Relaxed structures from a DFT study of In on Ge's site at the 90° Shockley partial in Ge (Fd-3m)

They can include metastable forms and reference structures, such as a clean host or a free molecule. Learned potentials proposed many of the starting structures, and made any amorphous part.

The defect in the dipole's cell (Ge575In, charge -1), relaxed in r2SCAN:
576
Lattice="19.6782 -19.7375 0.0104 21.9969 19.7375 -0.0297 0 0 16.0607" pbc="T T T"
Ge 20.508 -16.855 0.014
Ge 22.788 -16.017 0.013
Ge 15.728 -13.571 0.018
Ge 22.695 -13.559 0.009
Ge 18.046 -12.74 0.014
Ge 24.974 -12.692 0.007
Ge 18.021 -10.271 0.01
Ge 24.947 -10.25 0.003
Ge 20.342 -9.451 0.007
Ge 20.373 -6.987 0.008
Ge 27.27 -6.991 -0.005
Ge 15.731 -6.156 0.001
Ge 22.697 -6.164 0.003
Ge 29.577 -6.188 0.018
Ge 8.611 -6.139 0.008
Ge 15.833 -3.687 0.002
Ge 22.801 -3.702 0.003
Ge 29.615 -3.743 0.028
Ge 3.83 -2.877 0.02
Ge 18.205 -2.878 0.001
Ge 25.131 -2.879 -0.006
Ge 18.52 -0.425 0.009
Ge 1.13 0.415 0.029
Ge 20.853 0.418 -0.011
Ge 7.675 2.92 -0.005
Ge 21.148 2.87 0.001
Ge 14.357 3.021 0.017
Ge 30.579 3.571 0.044
Ge 23.495 3.7 0
Ge 16.659 3.766 0.003
Ge 30.658 6.083 0.017
Ge 16.721 6.202 0.007
Ge 23.61 6.162 -0.001
Ge 19.027 7.006 -0.001
Ge 25.953 6.971 0.001
Ge 33 6.975 -0.009
Ge 25.984 9.441 -0.003
Ge 12.159 9.46 -0.013
Ge 19.048 9.454 0.002
Ge 14.459 10.257 0.024
Ge 21.353 10.279 -0.007
Ge 28.318 10.259 0.009
Ge 21.317 12.735 -0.01
Ge 28.29 12.738 -0.006
Ge 16.721 13.511 -0.014
Ge 23.621 13.563 -0.012
Ge 23.524 16.023 -0.014
Ge 18.904 16.82 -0.018
Ge 3.495 -0.413 0.08
Ge 7.951 0.452 0.071
Ge 14.434 12.689 0.059
Ge 31.926 -2.972 0.158
Ge 13.924 0.643 0.275
Ge 32.493 -0.629 0.699
Ge 11.604 0.651 1.305
Ge 34.822 -0.6 1.727
Ge 11.044 3.004 1.841
Ge 12.197 -6.082 1.942
Ge 12.233 -3.576 1.874
Ge 24.337 0.406 1.938
Ge 8.716 7.071 1.937
Ge 17.041 -16.856 2.019
Ge 19.336 -16.021 2.022
Ge 19.231 -13.562 2.017
Ge 26.125 -13.524 1.998
Ge 14.492 -12.768 2.017
Ge 21.533 -12.735 2.014
Ge 14.517 -10.282 2.009
Ge 21.5 -10.277 2.011
Ge 28.378 -10.245 1.983
Ge 30.691 -9.49 2.002
Ge 9.84 -9.432 2.025
Ge 16.847 -9.448 2.019
Ge 23.802 -9.442 2.012
Ge 30.686 -7.071 2.01
Ge 16.881 -6.973 2.021
Ge 23.828 -6.992 2.011
Ge 9.841 -6.923 2.012
Ge 19.223 -6.163 2.017
Ge 26.136 -6.177 2.004
Ge 5.034 -3.688 2.033
Ge 19.329 -3.698 2.021
Ge 26.222 -3.727 2.005
Ge 35.225 -2.999 2.01
Ge 21.676 -2.873 2.01
Ge 28.529 -2.931 2.042
Ge 7.355 -2.823 2.043
Ge 14.677 -2.815 1.987
Ge 28.771 -0.48 1.96
Ge 21.965 -0.418 1.991
Ge 17.49 0.424 2.039
Ge 39.367 0.415 1.983
Ge 4.268 2.888 2.014
Ge 17.716 2.881 2.016
Ge 24.654 2.86 1.995
In 34.124 3.485 1.986
Ge 27.047 3.641 1.99
Ge 20.038 3.705 2.011
Ge 6.511 3.771 1.98
Ge 13.272 3.9 1.998
Ge 27.13 6.124 1.997
Ge 34.151 6.125 1.988
Ge 20.146 6.162 2.007
Ge 13.299 6.305 2.011
Ge 29.494 6.918 2.037
Ge 15.609 7.036 2.015
Ge 22.466 6.992 2.005
Ge 29.51 9.424 2.014
Ge 15.612 9.463 2.026
Ge 22.501 9.454 2.004
Ge 17.905 10.281 2.009
Ge 24.823 10.278 2.002
Ge 17.866 12.724 2.007
Ge 24.796 12.745 2
Ge 20.156 13.549 2
Ge 27.117 13.58 2.002
Ge 20.057 15.997 1.992
Ge 22.332 16.846 1.991
Ge 22.017 19.309 2
Ge 32.973 -6.274 2.104
Ge 15.176 -0.384 2.085
Ge 4.67 0.436 2.087
Ge 31.597 2.705 2.118
Ge 32.961 -3.85 2.164
Ge 7.084 -0.353 2.196
Ge 31.04 0.325 2.407
Ge 11.74 -0.355 3.608
Ge 11.13 -2.763 3.909
Ge 38.194 -0.455 3.941
Ge 35.802 0.349 3.858
Ge 27.652 0.378 3.944
Ge 9.888 3.857 3.861
Ge 9.873 6.28 3.921
Ge 20.517 -16.85 4.029
Ge 22.794 -16.01 4.03
Ge 15.721 -13.589 4.011
Ge 22.69 -13.559 4.022
Ge 18.041 -12.754 4.021
Ge 24.977 -12.728 4.016
Ge 10.996 -10.282 4.044
Ge 18.021 -10.285 4.019
Ge 24.938 -10.284 4.015
Ge 20.341 -9.461 4.019
Ge 27.23 -9.465 3.998
Ge 13.333 -9.425 4.007
Ge 20.375 -6.999 4.019
Ge 27.233 -7.039 4.01
Ge 13.351 -6.922 3.986
Ge 29.542 -6.307 4.014
Ge 22.694 -6.167 4.017
Ge 8.682 -6.051 4.031
Ge 15.713 -6.128 4.027
Ge 29.568 -3.903 4.027
Ge 36.336 -3.769 4.042
Ge 22.798 -3.71 4.014
Ge 15.788 -3.647 4.035
Ge 8.668 -3.53 4.023
Ge 3.8 -2.887 4.031
Ge 18.182 -2.862 4.03
Ge 25.118 -2.887 4.01
Ge 3.476 -0.422 4.036
Ge 25.341 -0.429 3.989
Ge 1.15 0.423 4.01
Ge 20.871 0.416 4.034
Ge 35.547 2.8 4.043
Ge 14.293 2.91 3.982
Ge 21.161 2.871 4.015
Ge 7.624 3.019 4.013
Ge 16.605 3.712 4.018
Ge 23.509 3.697 4.004
Ge 37.833 3.674 4.014
Ge 16.698 6.166 4.021
Ge 23.622 6.164 4.007
Ge 19.008 6.983 4.013
Ge 25.968 6.977 4.002
Ge 33.002 6.96 4.004
Ge 12.16 7.075 4.015
Ge 19.037 9.434 4.011
Ge 12.153 9.493 4.022
Ge 26.004 9.457 4.004
Ge 14.467 10.247 4.041
Ge 21.342 10.267 4.012
Ge 28.343 10.293 4.013
Ge 21.308 12.724 4.009
Ge 28.338 12.791 4.005
Ge 16.72 13.527 4.024
Ge 23.61 13.552 4.005
Ge 23.504 16.009 3.999
Ge 18.911 16.836 4.001
Ge 18.499 -0.409 4.087
Ge 14.034 0.447 4.064
Ge 28.133 2.815 4.056
Ge 30.562 3.561 4.147
Ge 30.652 6.074 4.075
Ge 14.45 12.668 4.076
Ge 31.798 -3.005 4.185
Ge 8.051 0.63 4.299
Ge 31.228 -0.655 4.715
Ge 10.36 0.643 5.342
Ge 28.913 -0.648 5.751
Ge 39.362 0.41 5.943
Ge 10.923 2.984 5.869
Ge 17.052 -16.86 6.039
Ge 19.345 -16.028 6.046
Ge 19.225 -13.567 6.032
Ge 26.123 -13.509 6.038
Ge 14.551 -12.747 6.023
Ge 21.528 -12.741 6.032
Ge 14.525 -10.267 6.011
Ge 21.493 -10.284 6.03
Ge 28.385 -10.258 6.001
Ge 23.795 -9.458 6.023
Ge 30.684 -9.461 6.038
Ge 9.832 -9.425 6.045
Ge 16.858 -9.449 6.024
Ge 16.889 -6.979 6.022
Ge 23.815 -7.01 6.025
Ge 30.678 -7.041 6.046
Ge 9.839 -6.925 6.04
Ge 19.23 -6.168 6.025
Ge 26.12 -6.205 6.018
Ge 12.191 -6.088 6.01
Ge 26.18 -3.77 6.021
Ge 5.016 -3.71 6.027
Ge 19.339 -3.706 6.024
Ge 12.22 -3.585 5.985
Ge 28.482 -3.025 6.009
Ge 21.686 -2.875 6.024
Ge 35.17 -2.932 6.033
Ge 7.317 -2.819 6.019
Ge 34.895 -0.469 5.952
Ge 21.98 -0.423 6.037
Ge 24.312 0.42 6.018
Ge 4.274 2.901 6.027
Ge 17.703 2.874 6.029
Ge 24.617 2.874 6.03
Ge 13.232 3.745 5.997
Ge 20.034 3.697 6.02
Ge 26.982 3.684 6.032
Ge 34.343 3.651 6.04
Ge 6.523 3.794 6.042
Ge 34.228 6.134 6.002
Ge 13.267 6.191 6.006
Ge 20.143 6.159 6.02
Ge 27.11 6.154 6.023
Ge 8.732 7.048 5.956
Ge 15.574 6.992 6.029
Ge 22.468 6.981 6.016
Ge 29.469 6.957 6.047
Ge 15.594 9.431 6.045
Ge 22.5 9.444 6.017
Ge 29.498 9.449 6.03
Ge 17.896 10.248 6.02
Ge 24.823 10.264 6.014
Ge 17.87 12.69 6.016
Ge 24.79 12.731 6.01
Ge 20.151 13.551 6.016
Ge 27.108 13.561 6.011
Ge 20.062 16.008 6.013
Ge 22.342 16.85 6.009
Ge 22.045 19.317 5.984
Ge 32.977 -6.269 6.09
Ge 32.951 -3.85 6.143
Ge 14.632 -2.813 6.068
Ge 6.804 -0.381 6.128
Ge 4.501 0.433 6.067
Ge 17.319 0.43 6.096
Ge 32 2.804 6.121
Ge 14.893 -0.345 6.203
Ge 32.616 0.388 6.422
Ge 10.229 -0.387 7.62
Ge 10.85 -2.799 7.916
Ge 27.946 0.343 7.853
Ge 36.038 0.381 7.922
Ge 9.893 3.845 7.91
Ge 22.799 -16.015 8.047
Ge 15.734 -13.569 8.038
Ge 22.698 -13.558 8.039
Ge 18.053 -12.74 8.042
Ge 24.976 -12.691 8.037
Ge 11.005 -10.298 8.044
Ge 18.02 -10.272 8.038
Ge 24.949 -10.249 8.034
Ge 13.344 -9.457 8.022
Ge 20.342 -9.451 8.037
Ge 27.25 -9.431 8.009
Ge 13.375 -6.968 8
Ge 20.373 -6.988 8.038
Ge 27.27 -6.991 8.026
Ge 15.73 -6.161 8.032
Ge 22.698 -6.164 8.034
Ge 29.577 -6.19 8.049
Ge 8.609 -6.135 8.043
Ge 36.325 -3.802 8.013
Ge 8.526 -3.66 8.03
Ge 15.832 -3.69 8.033
Ge 22.803 -3.702 8.035
Ge 18.204 -2.88 8.033
Ge 25.135 -2.877 8.026
Ge 18.518 -0.427 8.041
Ge 25.519 -0.433 7.96
Ge 38.344 -0.434 7.983
Ge 20.851 0.417 8.022
Ge 28.209 2.812 7.984
Ge 35.522 2.82 8.049
Ge 7.678 2.921 8.023
Ge 21.143 2.87 8.036
Ge 14.355 3.022 8.046
Ge 23.488 3.7 8.036
Ge 37.832 3.7 8.023
Ge 16.657 3.766 8.033
Ge 30.653 6.084 8.041
Ge 16.72 6.202 8.037
Ge 23.609 6.162 8.031
Ge 9.866 6.266 7.965
Ge 33.003 6.931 8.011
Ge 12.165 7.04 8.009
Ge 19.026 7.006 8.029
Ge 25.952 6.973 8.032
Ge 25.982 9.443 8.029
Ge 12.16 9.46 8.017
Ge 19.048 9.454 8.031
Ge 21.352 10.279 8.024
Ge 28.316 10.258 8.039
Ge 21.317 12.736 8.022
Ge 28.29 12.738 8.026
Ge 16.723 13.503 8.017
Ge 23.621 13.564 8.019
Ge 23.525 16.024 8.018
Ge 18.895 16.834 8.014
Ge 20.523 -16.854 8.051
Ge 29.612 -3.745 8.057
Ge 3.83 -2.877 8.051
Ge 3.499 -0.412 8.113
Ge 1.135 0.415 8.063
Ge 7.952 0.453 8.101
Ge 30.628 3.579 8.06
Ge 14.459 10.256 8.054
Ge 14.434 12.688 8.089
Ge 31.923 -2.983 8.184
Ge 13.923 0.644 8.305
Ge 32.486 -0.64 8.707
Ge 11.604 0.652 9.335
Ge 34.797 -0.632 9.752
Ge 12.232 -3.577 9.905
Ge 11.043 3.004 9.871
Ge 19.236 -13.558 10.047
Ge 26.127 -13.523 10.029
Ge 14.505 -12.801 10.047
Ge 21.539 -12.731 10.045
Ge 14.499 -10.302 10.04
Ge 21.503 -10.274 10.041
Ge 28.379 -10.245 10.013
Ge 16.838 -9.467 10.049
Ge 30.692 -9.492 10.033
Ge 23.806 -9.438 10.043
Ge 30.684 -7.073 10.04
Ge 23.834 -6.986 10.041
Ge 9.842 -6.926 10.042
Ge 19.218 -6.171 10.048
Ge 26.144 -6.167 10.034
Ge 12.196 -6.083 9.973
Ge 26.237 -3.714 10.036
Ge 35.222 -3.021 10.039
Ge 21.674 -2.876 10.04
Ge 14.676 -2.816 10.017
Ge 21.965 -0.42 10.021
Ge 28.81 -0.447 9.992
Ge 24.338 0.405 9.969
Ge 39.369 0.419 10.015
Ge 4.279 2.889 10.044
Ge 17.711 2.881 10.046
Ge 24.656 2.859 10.025
Ge 34.176 3.528 10.029
Ge 27.055 3.642 10.02
Ge 20.03 3.706 10.042
Ge 6.52 3.772 10.01
Ge 13.271 3.901 10.028
Ge 27.13 6.125 10.027
Ge 34.157 6.051 10.022
Ge 20.144 6.163 10.038
Ge 13.299 6.305 10.041
Ge 15.609 7.036 10.045
Ge 22.464 6.993 10.035
Ge 8.718 7.071 9.968
Ge 29.509 9.423 10.044
Ge 22.499 9.454 10.034
Ge 17.906 10.278 10.039
Ge 24.821 10.279 10.033
Ge 17.868 12.72 10.037
Ge 24.795 12.746 10.03
Ge 20.154 13.555 10.03
Ge 27.116 13.58 10.033
Ge 20.052 16.006 10.022
Ge 22.331 16.847 10.022
Ge 22.019 19.31 10.031
Ge 17.052 -16.852 10.051
Ge 19.348 -16.016 10.053
Ge 9.84 -9.438 10.055
Ge 16.873 -6.986 10.052
Ge 32.971 -6.278 10.134
Ge 5.035 -3.688 10.064
Ge 19.325 -3.703 10.051
Ge 28.549 -2.909 10.074
Ge 7.354 -2.819 10.073
Ge 15.174 -0.385 10.115
Ge 4.676 0.437 10.117
Ge 17.487 0.424 10.069
Ge 31.712 2.764 10.145
Ge 29.495 6.916 10.067
Ge 15.612 9.463 10.057
Ge 32.955 -3.855 10.195
Ge 7.087 -0.35 10.226
Ge 31.106 0.353 10.448
Ge 11.74 -0.354 11.638
Ge 11.129 -2.762 11.939
Ge 35.757 0.351 11.857
Ge 9.89 3.858 11.893
Ge 24.98 -12.725 12.047
Ge 24.941 -10.282 12.045
Ge 20.342 -9.461 12.049
Ge 27.233 -9.463 12.028
Ge 13.334 -9.431 12.04
Ge 20.375 -6.999 12.049
Ge 27.235 -7.036 12.04
Ge 13.349 -6.925 12.015
Ge 29.545 -6.304 12.044
Ge 22.695 -6.166 12.047
Ge 22.801 -3.709 12.043
Ge 25.123 -2.884 12.039
Ge 25.35 -0.427 12.016
Ge 38.176 -0.437 11.966
Ge 1.156 0.424 12.038
Ge 27.664 0.382 11.971
Ge 35.484 2.826 11.995
Ge 14.291 2.91 12.013
Ge 21.157 2.87 12.042
Ge 7.626 3.02 12.046
Ge 16.602 3.713 12.05
Ge 23.503 3.697 12.028
Ge 37.814 3.678 12.019
Ge 23.621 6.164 12.035
Ge 9.874 6.28 11.952
Ge 33.003 6.92 12.047
Ge 19.008 6.983 12.044
Ge 25.967 6.978 12.031
Ge 12.161 7.075 12.046
Ge 19.037 9.434 12.043
Ge 26.002 9.459 12.033
Ge 21.341 10.268 12.042
Ge 28.341 10.293 12.042
Ge 21.307 12.724 12.037
Ge 28.338 12.791 12.034
Ge 23.609 13.552 12.035
Ge 23.505 16.01 12.028
Ge 18.901 16.848 12.029
Ge 20.532 -16.849 12.053
Ge 22.805 -16.007 12.057
Ge 15.726 -13.589 12.052
Ge 22.693 -13.557 12.053
Ge 18.047 -12.754 12.053
Ge 11.004 -10.304 12.059
Ge 18.02 -10.286 12.052
Ge 15.711 -6.132 12.057
Ge 8.68 -6.046 12.056
Ge 29.572 -3.898 12.058
Ge 36.336 -3.778 12.071
Ge 15.786 -3.649 12.064
Ge 8.668 -3.527 12.051
Ge 3.801 -2.887 12.06
Ge 18.18 -2.864 12.059
Ge 3.481 -0.423 12.064
Ge 18.497 -0.411 12.116
Ge 14.033 0.448 12.094
Ge 20.868 0.415 12.063
Ge 28.165 2.814 12.069
Ge 30.647 6.077 12.112
Ge 16.697 6.166 12.051
Ge 12.154 9.493 12.053
Ge 14.467 10.247 12.072
Ge 14.449 12.668 12.108
Ge 16.721 13.519 12.054
Ge 31.8 -3 12.217
Ge 30.617 3.57 12.19
Ge 8.052 0.631 12.331
Ge 31.242 -0.645 12.759
Ge 10.361 0.643 13.373
Ge 28.916 -0.643 13.783
Ge 10.923 2.984 13.902
Ge 14.525 -10.266 14.046
Ge 28.385 -10.257 14.031
Ge 26.122 -6.203 14.048
Ge 12.191 -6.088 14.039
Ge 12.22 -3.585 14.014
Ge 28.486 -3.021 14.04
Ge 7.317 -2.819 14.049
Ge 34.893 -0.474 13.974
Ge 24.312 0.42 14.042
Ge 39.361 0.408 13.97
Ge 24.619 2.874 14.045
Ge 13.232 3.745 14.03
Ge 20.034 3.697 14.049
Ge 26.984 3.684 14.041
Ge 34.347 3.653 14.041
Ge 13.267 6.191 14.038
Ge 8.732 7.048 13.987
Ge 22.468 6.981 14.046
Ge 22.5 9.444 14.046
Ge 24.823 10.264 14.044
Ge 17.87 12.69 14.049
Ge 24.79 12.731 14.039
Ge 20.151 13.551 14.042
Ge 27.108 13.561 14.041
Ge 20.062 16.007 14.036
Ge 22.342 16.85 14.037
Ge 22.045 19.317 14.007
Ge 17.052 -16.86 14.052
Ge 19.345 -16.027 14.053
Ge 19.225 -13.567 14.066
Ge 26.124 -13.509 14.069
Ge 14.552 -12.746 14.06
Ge 21.529 -12.741 14.062
Ge 21.493 -10.284 14.06
Ge 23.796 -9.456 14.052
Ge 30.684 -9.46 14.068
Ge 9.831 -9.424 14.057
Ge 16.858 -9.449 14.057
Ge 16.889 -6.979 14.053
Ge 23.817 -7.009 14.055
Ge 30.678 -7.041 14.077
Ge 9.838 -6.925 14.057
Ge 32.976 -6.268 14.121
Ge 19.23 -6.168 14.055
Ge 26.183 -3.767 14.052
Ge 5.016 -3.71 14.057
Ge 19.339 -3.706 14.053
Ge 21.686 -2.875 14.052
Ge 35.168 -2.935 14.053
Ge 14.632 -2.813 14.097
Ge 21.98 -0.423 14.063
Ge 4.502 0.434 14.097
Ge 17.318 0.43 14.126
Ge 4.274 2.901 14.058
Ge 17.703 2.874 14.059
Ge 6.523 3.795 14.073
Ge 34.23 6.136 14.054
Ge 20.143 6.159 14.05
Ge 27.11 6.154 14.05
Ge 15.574 6.992 14.06
Ge 29.469 6.958 14.088
Ge 15.594 9.431 14.077
Ge 29.498 9.45 14.058
Ge 17.896 10.248 14.052
Ge 32.949 -3.848 14.177
Ge 6.804 -0.382 14.158
Ge 14.893 -0.345 14.233
Ge 32.005 2.808 14.186
Ge 32.622 0.391 14.475
Ge 10.229 -0.388 15.651
Ge 10.851 -2.8 15.946
Ge 27.933 0.342 15.882
Ge 36.07 0.36 15.919
Ge 9.891 3.845 15.942
Ge 27.249 -9.431 16.039
Ge 13.377 -6.964 16.029
Ge 36.323 -3.792 16.044
Ge 38.359 -0.457 16.008
Ge 25.512 -0.434 15.987
Ge 28.18 2.814 15.998
Ge 35.587 2.781 16
Ge 37.849 3.695 16.025
Ge 9.866 6.266 15.996
Ge 12.164 7.04 16.04
Ge 10.997 -10.273 16.058
Ge 13.343 -9.45 16.055
Ge 8.527 -3.664 16.058
